Relaxed structures from a DFT study of W(CO)6 adsorbed on bare rutile TiO2(110)

They can include metastable forms and reference structures, such as a clean host or a free molecule. Learned potentials proposed many of the starting structures, and made any amorphous part.

A slab (C6H12O84Ti36W), relaxed in r2SCAN+rVV10 with the first 54 atoms held:
139
Lattice="10.9719 0 0 3.3121 10.4601 0 0 0 31" pbc="T T F"
H 0.693 0.504 5
H 3.074 2.247 5
H 5.455 3.991 5
H 7.835 5.734 5
H 10.216 7.477 5
H 12.597 9.221 5
H 6.201 1.511 5.433
O 2.484 1.582 5.391
O 4.865 3.325 5.391
H 8.581 3.255 5.433
H 10.962 4.998 5.433
O 7.245 5.068 5.391
H 2.371 6.741 5.433
O 9.626 6.812 5.391
H 4.751 8.485 5.433
O 12.007 8.555 5.391
H 7.132 10.228 5.433
O 3.415 10.299 5.391
O 6.676 0.872 6.001
O 9.057 2.615 6.001
O 11.438 4.358 6.001
O 2.846 6.102 6.001
O 5.227 7.845 6.001
O 7.608 9.588 6.001
Ti 0 0 7.27
Ti 5.486 0 7.27
O 9.032 0.152 7.27
O 4.321 1.591 7.27
Ti 2.381 1.743 7.27
Ti 7.867 1.743 7.27
O 11.413 1.895 7.27
O 6.701 3.335 7.27
Ti 4.761 3.487 7.27
Ti 10.247 3.487 7.27
O 2.821 3.639 7.27
O 9.082 5.078 7.27
Ti 1.656 5.23 7.27
Ti 7.142 5.23 7.27
O 5.202 5.382 7.27
O 11.463 6.821 7.27
Ti 4.037 6.973 7.27
Ti 9.523 6.973 7.27
O 7.583 7.125 7.27
O 2.871 8.565 7.27
Ti 6.417 8.717 7.27
Ti 11.903 8.717 7.27
O 9.963 8.869 7.27
O 5.252 10.308 7.27
O 6.676 0.872 8.538
O 9.057 2.615 8.538
O 11.438 4.358 8.538
O 2.846 6.102 8.538
O 5.227 7.845 8.538
O 7.608 9.588 8.538
O 2.399 1.727 9.309
O 4.785 3.473 9.303
O 7.168 5.22 9.309
O 9.541 6.957 9.309
O 11.926 8.703 9.305
O 3.338 10.449 9.31
O 8.648 0.692 10.545
Ti 1.234 0.84 10.483
Ti 3.608 2.579 10.464
Ti 5.995 4.326 10.469
Ti 8.366 6.064 10.485
Ti 10.749 7.808 10.461
O 9.576 9.407 10.544
Ti 13.135 9.556 10.462
O 4.741 1.027 10.565
O 11.027 2.436 10.553
O 7.124 2.772 10.566
O 2.433 4.178 10.552
O 9.503 4.514 10.567
O 4.816 5.924 10.553
O 11.882 6.258 10.559
O 7.195 7.665 10.553
O 3.293 8.003 10.56
O 5.674 9.746 10.566
Ti 6.709 0.838 10.678
Ti 9.089 2.584 10.684
Ti 11.469 4.328 10.686
Ti 2.876 6.073 10.681
Ti 5.258 7.814 10.686
Ti 7.639 9.557 10.684
O 4.775 3.482 11.815
O 9.545 6.971 11.845
O 11.92 8.709 11.845
O 3.324 10.45 11.847
O 2.393 1.733 11.859
O 7.162 5.225 11.86
O 6.713 0.833 12.521
O 9.089 2.587 12.53
O 11.457 4.342 12.531
O 2.857 6.098 12.524
O 5.247 7.834 12.531
O 7.634 9.561 12.529
Ti 4.782 3.474 13.604
Ti 9.544 6.96 13.639
Ti 11.925 8.704 13.638
Ti 3.334 10.447 13.642
Ti 2.405 1.731 13.671
Ti 7.163 5.215 13.676
O 4.328 1.617 13.903
O 6.687 3.343 13.898
O 2.878 3.595 13.922
O 9.087 5.107 13.946
O 5.238 5.325 13.916
O 9.082 0.096 13.977
Ti 7.891 1.727 13.999
O 11.455 1.836 13.967
Ti 10.27 3.472 14.016
Ti 1.677 5.218 14.005
O 11.458 6.848 13.968
Ti 4.057 6.961 14.004
O 7.642 7.079 13.959
O 2.863 8.588 13.968
Ti 6.44 8.703 14.016
O 10.018 8.815 13.976
O 5.239 10.325 13.955
Ti 8.822 10.443 13.999
O 6.68 0.88 15.069
O 9.058 2.617 15.078
O 11.471 4.334 15.08
O 2.881 6.069 15.076
O 5.256 7.812 15.08
O 7.622 9.594 15.078
O 6.946 5.019 16.144
O 2.741 1.935 16.235
C 6.162 4.412 16.734
C 3.567 2.509 16.794
O 6.822 0.881 18.036
C 6.138 1.789 17.985
W 4.912 3.448 18.014
C 3.701 5.114 18.067
O 3.04 6.038 18.142
C 6.098 4.261 19.477
C 3.852 2.614 19.564
O 6.742 4.694 20.312
O 3.297 2.169 20.456

A slab (C6H12O84Ti36W), relaxed in r2SCAN+rVV10 with the first 54 atoms held:
139
Lattice="10.9719 0 0 3.3121 10.4601 0 0 0 31" pbc="T T F"
H 0.693 0.504 5
H 3.074 2.247 5
H 5.455 3.991 5
H 7.835 5.734 5
H 10.216 7.477 5
H 12.597 9.221 5
H 6.201 1.511 5.433
O 2.484 1.582 5.391
O 4.865 3.325 5.391
H 8.581 3.255 5.433
H 10.962 4.998 5.433
O 7.245 5.068 5.391
H 2.371 6.741 5.433
O 9.626 6.812 5.391
H 4.751 8.485 5.433
O 12.007 8.555 5.391
H 7.132 10.228 5.433
O 3.415 10.299 5.391
O 6.676 0.872 6.001
O 9.057 2.615 6.001
O 11.438 4.358 6.001
O 2.846 6.102 6.001
O 5.227 7.845 6.001
O 7.608 9.588 6.001
Ti 0 0 7.27
Ti 5.486 0 7.27
O 9.032 0.152 7.27
O 4.321 1.591 7.27
Ti 2.381 1.743 7.27
Ti 7.867 1.743 7.27
O 11.413 1.895 7.27
O 6.701 3.335 7.27
Ti 4.761 3.487 7.27
Ti 10.247 3.487 7.27
O 2.821 3.639 7.27
O 9.082 5.078 7.27
Ti 1.656 5.23 7.27
Ti 7.142 5.23 7.27
O 5.202 5.382 7.27
O 11.463 6.821 7.27
Ti 4.037 6.973 7.27
Ti 9.523 6.973 7.27
O 7.583 7.125 7.27
O 2.871 8.565 7.27
Ti 6.417 8.717 7.27
Ti 11.903 8.717 7.27
O 9.963 8.869 7.27
O 5.252 10.308 7.27
O 6.676 0.872 8.538
O 9.057 2.615 8.538
O 11.438 4.358 8.538
O 2.846 6.102 8.538
O 5.227 7.845 8.538
O 7.608 9.588 8.538
O 2.405 1.739 9.304
O 4.785 3.481 9.316
O 7.155 5.217 9.316
O 9.535 6.96 9.304
O 11.923 8.71 9.304
O 3.327 10.45 9.304
Ti 1.21 0.871 10.455
O 11.022 2.439 10.549
Ti 3.596 2.62 10.474
Ti 5.967 4.355 10.501
Ti 8.337 6.092 10.474
Ti 10.724 7.839 10.455
O 9.573 9.413 10.549
Ti 13.109 9.585 10.469
O 8.642 0.695 10.552
O 4.74 1.033 10.563
O 7.12 2.774 10.569
O 2.432 4.183 10.556
O 9.498 4.517 10.563
O 4.811 5.927 10.558
O 11.88 6.263 10.553
O 7.192 7.668 10.556
O 3.288 8.007 10.555
O 5.668 9.749 10.553
Ti 6.689 0.866 10.686
Ti 9.069 2.609 10.686
Ti 11.448 4.354 10.682
Ti 2.857 6.098 10.678
Ti 5.237 7.841 10.678
Ti 7.619 9.585 10.682
O 2.387 1.726 11.83
O 9.55 6.972 11.83
O 11.918 8.711 11.843
O 3.326 10.454 11.843
O 4.776 3.478 11.864
O 7.159 5.223 11.864
O 6.696 0.856 12.533
O 9.076 2.598 12.533
O 11.448 4.354 12.525
O 2.855 6.107 12.525
O 5.229 7.845 12.525
O 7.619 9.584 12.525
Ti 2.393 1.735 13.621
Ti 9.539 6.969 13.621
Ti 11.918 8.712 13.638
Ti 3.325 10.454 13.638
Ti 4.768 3.474 13.68
Ti 7.164 5.229 13.68
O 4.29 1.606 13.926
O 2.835 3.585 13.895
O 9.09 5.121 13.927
O 5.244 5.338 13.942
O 7.643 7.106 13.895
O 9.076 0.105 13.975
Ti 7.882 1.739 14.014
O 11.451 1.845 13.965
O 6.687 3.367 13.955
Ti 10.264 3.479 14.01
Ti 1.667 5.226 14.001
O 11.458 6.86 13.965
Ti 4.052 6.969 13.992
O 2.858 8.596 13.974
Ti 6.433 8.717 14.001
O 10.013 8.826 13.965
O 5.229 10.333 13.965
Ti 8.816 10.453 14.01
O 6.678 0.878 15.08
O 9.064 2.625 15.081
O 11.459 4.352 15.076
O 2.883 6.068 15.074
O 5.261 7.809 15.074
O 7.621 9.576 15.076
O 4.433 3.408 16.132
O 7.328 5.528 16.133
C 4.59 4.107 17.035
C 6.614 5.59 17.036
O 3.413 7.839 17.525
C 4.064 6.949 17.8
W 5.221 5.369 18.473
C 6.324 3.86 19.307
O 6.936 3.024 19.785
C 3.674 4.887 19.753
C 6.147 6.696 19.755
O 2.809 4.583 20.43
O 6.697 7.428 20.433

A slab (C6H12O84Ti36W), relaxed in r2SCAN+rVV10 with the first 54 atoms held:
139
Lattice="10.9719 0 0 3.3121 10.4601 0 0 0 31" pbc="T T F"
H 0.693 0.504 5
H 3.074 2.247 5
H 5.455 3.991 5
H 7.835 5.734 5
H 10.216 7.477 5
H 12.597 9.221 5
H 6.201 1.511 5.433
O 2.484 1.582 5.391
O 4.865 3.325 5.391
H 8.581 3.255 5.433
H 10.962 4.998 5.433
O 7.245 5.068 5.391
H 2.371 6.741 5.433
O 9.626 6.812 5.391
H 4.751 8.485 5.433
O 12.007 8.555 5.391
H 7.132 10.228 5.433
O 3.415 10.299 5.391
O 6.676 0.872 6.001
O 9.057 2.615 6.001
O 11.438 4.358 6.001
O 2.846 6.102 6.001
O 5.227 7.845 6.001
O 7.608 9.588 6.001
Ti 0 0 7.27
Ti 5.486 0 7.27
O 9.032 0.152 7.27
O 4.321 1.591 7.27
Ti 2.381 1.743 7.27
Ti 7.867 1.743 7.27
O 11.413 1.895 7.27
O 6.701 3.335 7.27
Ti 4.761 3.487 7.27
Ti 10.247 3.487 7.27
O 2.821 3.639 7.27
O 9.082 5.078 7.27
Ti 1.656 5.23 7.27
Ti 7.142 5.23 7.27
O 5.202 5.382 7.27
O 11.463 6.821 7.27
Ti 4.037 6.973 7.27
Ti 9.523 6.973 7.27
O 7.583 7.125 7.27
O 2.871 8.565 7.27
Ti 6.417 8.717 7.27
Ti 11.903 8.717 7.27
O 9.963 8.869 7.27
O 5.252 10.308 7.27
O 6.676 0.872 8.538
O 9.057 2.615 8.538
O 11.438 4.358 8.538
O 2.846 6.102 8.538
O 5.227 7.845 8.538
O 7.608 9.588 8.538
O 2.397 1.728 9.309
O 4.782 3.474 9.305
O 7.167 5.22 9.31
O 9.539 6.958 9.309
O 11.925 8.704 9.303
O 3.337 10.451 9.309
Ti 1.225 0.831 10.484
Ti 3.607 2.576 10.461
O 2.433 4.178 10.546
Ti 5.994 4.324 10.462
O 4.816 5.923 10.546
Ti 8.377 6.069 10.484
Ti 10.75 7.806 10.466
Ti 13.136 9.554 10.467
O 8.644 0.694 10.553
O 4.739 1.029 10.558
O 11.024 2.436 10.554
O 7.122 2.774 10.558
O 9.503 4.516 10.565
O 11.882 6.258 10.565
O 7.195 7.667 10.554
O 3.293 8.002 10.565
O 9.574 9.41 10.553
O 5.671 9.745 10.565
Ti 6.706 0.842 10.68
Ti 9.088 2.583 10.685
Ti 11.469 4.325 10.685
Ti 2.88 6.067 10.679
Ti 5.259 7.812 10.685
Ti 7.639 9.556 10.685
O 2.401 1.74 11.846
O 4.777 3.48 11.845
O 7.152 5.22 11.846
O 11.917 8.711 11.815
O 9.535 6.963 11.859
O 3.332 10.455 11.86
O 6.684 0.871 12.523
O 9.075 2.606 12.53
O 11.462 4.332 12.53
O 2.881 6.066 12.522
O 5.255 7.821 12.53
O 7.622 9.576 12.53
Ti 2.398 1.732 13.64
Ti 4.779 3.475 13.638
Ti 7.161 5.219 13.64
Ti 11.921 8.706 13.604
Ti 9.543 6.963 13.673
Ti 3.329 10.447 13.674
O 9.065 0.098 13.915
O 11.468 6.849 13.905
O 2.855 8.577 13.904
O 10.017 8.829 13.915
O 4.312 1.62 13.968
Ti 7.884 1.733 14.002
O 11.468 1.851 13.961
O 6.689 3.36 13.968
Ti 10.266 3.474 14.016
O 2.872 3.587 13.976
O 9.065 5.096 13.954
Ti 1.676 5.215 14.001
O 5.248 5.327 13.976
Ti 4.057 6.959 14.001
O 7.621 7.068 13.962
Ti 6.436 8.704 14.016
O 5.252 10.339 13.952
Ti 8.815 10.45 14.002
O 6.708 0.84 15.073
O 9.082 2.584 15.079
O 11.448 4.366 15.079
O 2.849 6.111 15.072
O 5.228 7.847 15.079
O 7.641 9.565 15.079
O 9.831 7.158 16.197
O 14.041 10.242 16.183
C 10.64 7.747 16.768
C 13.238 9.65 16.76
C 13.163 7.035 18.024
W 11.944 8.698 18.015
C 10.727 10.361 18.031
O 6.744 0.819 18.095
O 2.864 6.12 18.086
C 10.827 7.875 19.528
C 13.074 9.521 19.518
O 10.232 7.436 20.396
O 13.678 9.96 20.38

A slab (C6H12O84Ti36W), relaxed in r2SCAN+rVV10 with the first 54 atoms held:
139
Lattice="10.9719 0 0 3.3121 10.4601 0 0 0 31" pbc="T T F"
H 0.693 0.504 5
H 3.074 2.247 5
H 5.455 3.991 5
H 7.835 5.734 5
H 10.216 7.477 5
H 12.597 9.221 5
H 6.201 1.511 5.433
O 2.484 1.582 5.391
O 4.865 3.325 5.391
H 8.581 3.255 5.433
H 10.962 4.998 5.433
O 7.245 5.068 5.391
H 2.371 6.741 5.433
O 9.626 6.812 5.391
H 4.751 8.485 5.433
O 12.007 8.555 5.391
H 7.132 10.228 5.433
O 3.415 10.299 5.391
O 6.676 0.872 6.001
O 9.057 2.615 6.001
O 11.438 4.358 6.001
O 2.846 6.102 6.001
O 5.227 7.845 6.001
O 7.608 9.588 6.001
Ti 0 0 7.27
Ti 5.486 0 7.27
O 9.032 0.152 7.27
O 4.321 1.591 7.27
Ti 2.381 1.743 7.27
Ti 7.867 1.743 7.27
O 11.413 1.895 7.27
O 6.701 3.335 7.27
Ti 4.761 3.487 7.27
Ti 10.247 3.487 7.27
O 2.821 3.639 7.27
O 9.082 5.078 7.27
Ti 1.656 5.23 7.27
Ti 7.142 5.23 7.27
O 5.202 5.382 7.27
O 11.463 6.821 7.27
Ti 4.037 6.973 7.27
Ti 9.523 6.973 7.27
O 7.583 7.125 7.27
O 2.871 8.565 7.27
Ti 6.417 8.717 7.27
Ti 11.903 8.717 7.27
O 9.963 8.869 7.27
O 5.252 10.308 7.27
O 6.676 0.872 8.538
O 9.057 2.615 8.538
O 11.438 4.358 8.538
O 2.846 6.102 8.538
O 5.227 7.845 8.538
O 7.608 9.588 8.538
O 2.397 1.721 9.308
O 4.786 3.471 9.304
O 7.165 5.213 9.308
O 9.543 6.955 9.304
O 11.932 8.705 9.306
O 3.336 10.445 9.314
Ti 1.224 0.825 10.49
Ti 3.609 2.567 10.456
O 2.433 4.176 10.541
Ti 5.992 4.316 10.469
O 4.816 5.918 10.542
Ti 8.376 6.059 10.47
O 7.195 7.663 10.545
Ti 10.759 7.807 10.453
O 9.576 9.407 10.544
Ti 13.146 9.552 10.485
O 8.645 0.692 10.553
O 4.741 1.025 10.565
O 11.024 2.433 10.554
O 7.121 2.769 10.566
O 9.503 4.514 10.565
O 11.883 6.257 10.565
O 3.292 7.999 10.569
O 5.673 9.742 10.573
Ti 6.711 0.834 10.687
Ti 9.09 2.577 10.688
Ti 11.472 4.321 10.683
Ti 2.881 6.061 10.676
Ti 5.263 7.807 10.68
Ti 7.643 9.549 10.685
O 2.402 1.745 11.838
O 4.776 3.478 11.844
O 7.156 5.221 11.847
O 9.531 6.968 11.842
O 11.906 8.713 11.83
O 3.326 10.451 11.868
O 6.697 0.845 12.532
O 9.077 2.596 12.532
O 11.465 4.33 12.527
O 2.883 6.061 12.521
O 5.258 7.807 12.525
O 7.643 9.555 12.53
Ti 2.404 1.725 13.63
Ti 4.783 3.467 13.638
Ti 7.163 5.212 13.643
Ti 9.547 6.954 13.637
Ti 11.92 8.697 13.62
Ti 3.336 10.443 13.697
O 11.476 1.847 13.947
O 11.457 6.832 13.905
O 2.848 8.564 13.912
O 5.268 10.332 13.906
O 9.071 0.085 13.952
O 4.319 1.613 13.956
Ti 7.888 1.723 14.015
O 6.695 3.355 13.962
Ti 10.268 3.468 14.014
O 2.88 3.582 13.973
O 9.074 5.096 13.96
Ti 1.677 5.206 14.002
O 5.254 5.323 13.977
Ti 4.057 6.95 13.99
O 7.629 7.062 13.976
Ti 6.443 8.694 14.007
O 10.012 8.8 13.977
Ti 8.821 10.438 14.017
O 6.7 0.848 15.082
O 9.088 2.584 15.079
O 11.459 4.346 15.076
O 2.852 6.104 15.071
O 5.22 7.852 15.071
O 7.62 9.572 15.079
O 3.424 10.333 16.064
O 11.188 7.322 16.813
C 3.205 9.594 16.926
C 12.11 7.67 17.393
O 4.669 6.007 17.497
C 3.971 6.859 17.784
W 2.74 8.377 18.458
C 12.516 9.851 19.224
C 4.328 9.109 19.532
O 8.54 0.21 19.659
C 13.174 7.16 20.037
O 5.212 9.521 20.125
O 12.866 6.494 20.909

A slab (C6H12O84Ti36W), relaxed in r2SCAN+rVV10 with the first 54 atoms held:
139
Lattice="10.9719 0 0 3.3121 10.4601 0 0 0 31" pbc="T T F"
H 0.693 0.504 5
H 3.074 2.247 5
H 5.455 3.991 5
H 7.835 5.734 5
H 10.216 7.477 5
H 12.597 9.221 5
H 6.201 1.511 5.433
O 2.484 1.582 5.391
O 4.865 3.325 5.391
H 8.581 3.255 5.433
H 10.962 4.998 5.433
O 7.245 5.068 5.391
H 2.371 6.741 5.433
O 9.626 6.812 5.391
H 4.751 8.485 5.433
O 12.007 8.555 5.391
H 7.132 10.228 5.433
O 3.415 10.299 5.391
O 6.676 0.872 6.001
O 9.057 2.615 6.001
O 11.438 4.358 6.001
O 2.846 6.102 6.001
O 5.227 7.845 6.001
O 7.608 9.588 6.001
Ti 0 0 7.27
Ti 5.486 0 7.27
O 9.032 0.152 7.27
O 4.321 1.591 7.27
Ti 2.381 1.743 7.27
Ti 7.867 1.743 7.27
O 11.413 1.895 7.27
O 6.701 3.335 7.27
Ti 4.761 3.487 7.27
Ti 10.247 3.487 7.27
O 2.821 3.639 7.27
O 9.082 5.078 7.27
Ti 1.656 5.23 7.27
Ti 7.142 5.23 7.27
O 5.202 5.382 7.27
O 11.463 6.821 7.27
Ti 4.037 6.973 7.27
Ti 9.523 6.973 7.27
O 7.583 7.125 7.27
O 2.871 8.565 7.27
Ti 6.417 8.717 7.27
Ti 11.903 8.717 7.27
O 9.963 8.869 7.27
O 5.252 10.308 7.27
O 6.676 0.872 8.538
O 9.057 2.615 8.538
O 11.438 4.358 8.538
O 2.846 6.102 8.538
O 5.227 7.845 8.538
O 7.608 9.588 8.538
O 2.394 1.712 9.299
O 4.807 3.477 9.297
O 7.162 5.219 9.324
O 9.534 6.938 9.298
O 11.944 8.706 9.298
O 3.342 10.436 9.322
Ti 3.624 2.604 10.404
Ti 10.725 7.804 10.404
O 8.637 0.681 10.518
Ti 1.218 0.835 10.508
O 11.038 2.438 10.518
O 2.429 4.183 10.507
O 9.573 9.415 10.507
Ti 13.137 9.564 10.509
Ti 6.693 0.838 10.565
O 4.745 1.021 10.553
Ti 9.09 2.58 10.644
O 7.12 2.753 10.563
Ti 11.476 4.34 10.565
Ti 6.033 4.362 10.567
O 9.521 4.511 10.563
O 4.809 5.93 10.556
Ti 8.321 6.037 10.566
O 11.888 6.252 10.553
O 7.189 7.673 10.556
O 3.297 7.992 10.585
O 5.68 9.737 10.585
Ti 2.881 6.077 10.692
Ti 5.257 7.815 10.701
Ti 7.632 9.555 10.692
O 2.411 1.736 11.833
O 4.715 3.511 11.819
O 9.527 7.035 11.819
O 11.914 8.695 11.832
O 7.17 5.206 11.875
O 3.331 10.448 11.888
O 6.686 0.8 12.482
O 9.123 2.535 12.471
O 11.514 4.335 12.482
O 2.886 6.056 12.549
O 7.65 9.544 12.55
O 5.264 7.805 12.561
Ti 2.416 1.714 13.622
Ti 4.754 3.505 13.611
Ti 9.52 6.995 13.611
Ti 11.933 8.683 13.622
O 6.648 3.264 13.722
O 9.177 5.116 13.722
Ti 3.329 10.45 13.75
Ti 7.786 1.621 13.766
Ti 10.399 3.535 13.766
O 9.054 0.11 13.896
O 4.318 1.614 13.934
O 11.458 1.87 13.896
O 11.453 6.84 13.934
O 2.85 3.573 13.975
Ti 7.263 5.077 13.972
Ti 1.707 5.244 14.018
Ti 4.091 6.941 14.036
O 2.86 8.58 13.971
Ti 6.444 8.664 14.036
O 10.029 8.83 13.976
O 5.253 10.332 13.971
Ti 8.781 10.425 14.018
O 5.292 5.296 14.051
O 7.65 7.023 14.051
O 6.718 0.895 15.011
O 8.935 2.793 14.975
O 11.415 4.334 15.011
O 2.873 6.085 15.098
O 5.246 7.831 15.106
O 7.627 9.566 15.098
O 7.731 4.438 15.809
O 10.703 0.379 16.14
C 8.469 3.431 16.093
C 10.142 1.144 16.827
W 9.154 2.494 17.931
C 7.509 1.267 17.988
C 10.823 3.69 17.988
O 6.607 0.57 18.066
O 11.761 4.337 18.065
C 8.083 3.96 18.916
O 7.485 4.776 19.442
C 9.778 1.643 19.673
O 10.12 1.177 20.662

A slab (C6H12O84Ti36W), relaxed in r2SCAN+rVV10 with the first 54 atoms held:
139
Lattice="10.9719 0 0 3.3121 10.4601 0 0 0 31" pbc="T T F"
H 0.693 0.504 5
H 3.074 2.247 5
H 5.455 3.991 5
H 7.835 5.734 5
H 10.216 7.477 5
H 12.597 9.221 5
H 6.201 1.511 5.433
O 2.484 1.582 5.391
O 4.865 3.325 5.391
H 8.581 3.255 5.433
H 10.962 4.998 5.433
O 7.245 5.068 5.391
H 2.371 6.741 5.433
O 9.626 6.812 5.391
H 4.751 8.485 5.433
O 12.007 8.555 5.391
H 7.132 10.228 5.433
O 3.415 10.299 5.391
O 6.676 0.872 6.001
O 9.057 2.615 6.001
O 11.438 4.358 6.001
O 2.846 6.102 6.001
O 5.227 7.845 6.001
O 7.608 9.588 6.001
Ti 0 0 7.27
Ti 5.486 0 7.27
O 9.032 0.152 7.27
O 4.321 1.591 7.27
Ti 2.381 1.743 7.27
Ti 7.867 1.743 7.27
O 11.413 1.895 7.27
O 6.701 3.335 7.27
Ti 4.761 3.487 7.27
Ti 10.247 3.487 7.27
O 2.821 3.639 7.27
O 9.082 5.078 7.27
Ti 1.656 5.23 7.27
Ti 7.142 5.23 7.27
O 5.202 5.382 7.27
O 11.463 6.821 7.27
Ti 4.037 6.973 7.27
Ti 9.523 6.973 7.27
O 7.583 7.125 7.27
O 2.871 8.565 7.27
Ti 6.417 8.717 7.27
Ti 11.903 8.717 7.27
O 9.963 8.869 7.27
O 5.252 10.308 7.27
O 6.676 0.872 8.538
O 9.057 2.615 8.538
O 11.438 4.358 8.538
O 2.846 6.102 8.538
O 5.227 7.845 8.538
O 7.608 9.588 8.538
O 2.399 1.737 9.317
O 4.775 3.486 9.321
O 7.15 5.226 9.317
O 9.54 6.973 9.315
O 11.926 8.711 9.322
O 3.323 10.446 9.321
Ti 1.196 0.871 10.466
O 4.735 1.025 10.54
Ti 3.586 2.611 10.479
O 2.429 4.195 10.547
Ti 5.974 4.352 10.485
Ti 2.843 6.086 10.484
Ti 8.356 6.093 10.468
O 11.89 6.259 10.548
Ti 10.736 7.845 10.49
Ti 7.628 9.595 10.483
Ti 13.098 9.583 10.499
O 8.632 0.701 10.575
O 11.018 2.448 10.568
Ti 9.069 2.612 10.64
O 7.12 2.771 10.564
O 9.504 4.514 10.568
O 4.807 5.942 10.578
O 7.183 7.683 10.575
Ti 5.24 7.843 10.61
O 3.303 7.998 10.582
O 9.556 9.418 10.559
O 5.67 9.737 10.56
Ti 6.692 0.874 10.654
Ti 11.445 4.349 10.685
O 9.54 6.953 11.844
O 2.399 1.733 11.873
O 4.77 3.477 11.875
O 7.153 5.22 11.87
O 11.932 8.701 11.884
O 3.342 10.457 11.867
O 2.799 6.058 12.503
O 7.611 9.663 12.517
O 6.663 0.893 12.553
O 9.065 2.617 12.556
O 11.453 4.352 12.571
O 5.25 7.862 12.659
Ti 9.526 6.986 13.631
Ti 2.389 1.752 13.662
Ti 4.775 3.486 13.664
Ti 7.149 5.248 13.664
Ti 3.873 6.853 13.67
Ti 11.912 8.716 13.704
Ti 6.585 8.856 13.701
Ti 3.336 10.442 13.652
O 9.987 8.861 13.832
O 7.575 7.132 13.901
Ti 5.597 0.083 13.997
O 9.099 0.118 13.965
O 4.312 1.63 14.021
Ti 7.933 1.788 13.987
O 11.464 1.842 13.992
O 6.673 3.39 13.998
Ti 10.249 3.488 14.008
O 2.85 3.592 13.995
O 9.054 5.136 13.968
O 5.214 5.384 13.968
O 11.413 6.849 13.973
O 2.897 8.577 13.955
O 5.264 10.307 14.025
Ti 12.575 5.193 14.057
O 2.871 6.125 15.019
O 6.736 0.88 15.097
O 9.073 2.625 15.098
O 11.42 4.347 15.132
O 7.681 9.501 15.081
O 5.092 7.739 15.61
O 11.516 8.694 16.187
O 7.576 5.817 16.529
C 10.392 8.683 16.491
C 4.826 7.111 16.567
C 7.953 6.901 16.689
W 8.474 8.815 17.078
O 4.595 6.519 17.521
C 5.582 0.299 17.637
C 6.612 9.206 17.856
O 5.803 1.345 18.035
O 5.611 9.455 18.352
C 9.056 8.191 18.86
O 9.389 7.82 19.897

A slab (C6H12O84Ti36W, net moment 2 μB), relaxed in r2SCAN+rVV10 with the first 54 atoms held:
139
Lattice="10.9719 0 0 3.3121 10.4601 0 0 0 31" pbc="T T F"
H 0.693 0.504 5
H 3.074 2.247 5
H 5.455 3.991 5
H 7.835 5.734 5
H 10.216 7.477 5
H 12.597 9.221 5
H 6.201 1.511 5.433
O 2.484 1.582 5.391
O 4.865 3.325 5.391
H 8.581 3.255 5.433
H 10.962 4.998 5.433
O 7.245 5.068 5.391
H 2.371 6.741 5.433
O 9.626 6.812 5.391
H 4.751 8.485 5.433
O 12.007 8.555 5.391
H 7.132 10.228 5.433
O 3.415 10.299 5.391
O 6.676 0.872 6.001
O 9.057 2.615 6.001
O 11.438 4.358 6.001
O 2.846 6.102 6.001
O 5.227 7.845 6.001
O 7.608 9.588 6.001
Ti 0 0 7.27
Ti 5.486 0 7.27
O 9.032 0.152 7.27
O 4.321 1.591 7.27
Ti 2.381 1.743 7.27
Ti 7.867 1.743 7.27
O 11.413 1.895 7.27
O 6.701 3.335 7.27
Ti 4.761 3.487 7.27
Ti 10.247 3.487 7.27
O 2.821 3.639 7.27
O 9.082 5.078 7.27
Ti 1.656 5.23 7.27
Ti 7.142 5.23 7.27
O 5.202 5.382 7.27
O 11.463 6.821 7.27
Ti 4.037 6.973 7.27
Ti 9.523 6.973 7.27
O 7.583 7.125 7.27
O 2.871 8.565 7.27
Ti 6.417 8.717 7.27
Ti 11.903 8.717 7.27
O 9.963 8.869 7.27
O 5.252 10.308 7.27
O 6.676 0.872 8.538
O 9.057 2.615 8.538
O 11.438 4.358 8.538
O 2.846 6.102 8.538
O 5.227 7.845 8.538
O 7.608 9.588 8.538
O 2.397 1.736 9.314
O 4.774 3.49 9.318
O 7.15 5.226 9.312
O 9.538 6.975 9.312
O 11.925 8.711 9.319
O 3.324 10.448 9.316
Ti 1.196 0.87 10.467
O 4.734 1.03 10.54
Ti 3.584 2.615 10.478
O 2.429 4.191 10.547
Ti 5.976 4.35 10.485
Ti 2.842 6.088 10.489
Ti 8.356 6.092 10.467
O 11.886 6.261 10.549
Ti 10.734 7.847 10.491
Ti 7.625 9.598 10.488
Ti 13.099 9.582 10.497
O 8.634 0.699 10.573
O 11.019 2.445 10.567
Ti 9.071 2.609 10.648
O 7.117 2.775 10.564
O 9.5 4.517 10.566
O 4.808 5.941 10.579
O 7.184 7.681 10.575
Ti 5.243 7.839 10.614
O 3.301 8.002 10.581
O 9.559 9.416 10.561
O 5.667 9.741 10.562
Ti 6.69 0.873 10.66
Ti 11.444 4.352 10.69
O 9.537 6.953 11.841
O 2.398 1.732 11.871
O 4.77 3.481 11.873
O 7.152 5.221 11.866
O 11.936 8.702 11.881
O 3.342 10.456 11.863
O 2.8 6.06 12.501
O 7.611 9.661 12.515
O 6.663 0.892 12.553
O 9.064 2.617 12.556
O 11.452 4.352 12.571
O 5.249 7.862 12.657
Ti 9.52 6.99 13.63
Ti 2.391 1.744 13.662
Ti 4.772 3.495 13.664
Ti 7.15 5.242 13.663
Ti 3.873 6.856 13.672
Ti 11.919 8.713 13.703
Ti 6.583 8.854 13.701
Ti 3.331 10.449 13.651
O 9.989 8.862 13.832
O 7.571 7.131 13.902
Ti 5.594 0.082 13.998
O 9.093 0.118 13.966
O 4.313 1.632 14.019
Ti 7.929 1.787 13.991
O 11.465 1.846 13.993
O 6.671 3.386 13.998
Ti 10.249 3.49 14.012
O 2.848 3.59 13.995
O 9.057 5.138 13.968
O 5.217 5.388 13.974
O 11.41 6.848 13.972
O 2.9 8.579 13.959
O 5.261 10.303 14.026
Ti 12.576 5.193 14.057
O 2.869 6.124 15.019
O 6.733 0.879 15.098
O 9.071 2.626 15.099
O 11.42 4.349 15.133
O 7.681 9.502 15.081
O 5.091 7.741 15.609
O 11.52 8.685 16.189
O 7.576 5.814 16.522
C 10.396 8.678 16.49
C 4.831 7.103 16.562
C 7.955 6.897 16.683
W 8.476 8.81 17.075
O 4.605 6.502 17.512
C 5.577 0.297 17.633
C 6.615 9.188 17.861
O 5.792 1.345 18.029
O 5.615 9.423 18.366
C 9.064 8.19 18.857
O 9.403 7.824 19.894
